[DFT (r2SCAN)] P4Ta3Ti (C2, no. 5): crystal density = 9.450 g cm⁻³, mean nearest-neighbour distance = 2.513 Å, unit-cell edge length a = 4.698 Å, b-axis lattice constant = 11.38 Å, cell parameter along the c axis = 4.697 Å, interaxial angle β in the conventional cell = 90.11 deg
[DFT (PBEsol)] orthorhombic yttrium monoaluminate, point defect Ta_Y, 1 out of 8: total spin magnetic moment of the cell = 2 μB, maximum spin magnetic moment on a single atom = 1.017 μB
[r2SCAN+rVV10] NiO4Ta (I4_1md, no. 109), (100) surface plane, d_slab = 9.8 Å: surface energy per unit area = 1.1 J/m^2
[MS-B86bl] Tl3In2I5 (C2/m), (110) surface, 9.2 Å film: electron affinity χ = 2.7 eV
[sX-LDA] Cd2HgSSe2 (Cmc2_1, no. 36): computed smallest valence-to-conduction band gap at the same k-point = 0.937 eV
[DFT (r2SCAN)] BaHfO6Sc2 (Pmc2_1, no. 26): unit-cell edge length a = 8.218 Å, b-axis lattice constant = 5.416 Å, cell parameter along the c axis = 5.669 Å
[DFT (PBEsol)] P2ScTi2Zr (I4mm, no. 107): DOS within ~0.4 eV of E_F = 0.714 states/eV per atom
[MACE-MPA-0 (machine-learned potential)] HfTiZr2O2 (Pm): V/N = 15 Å³/atom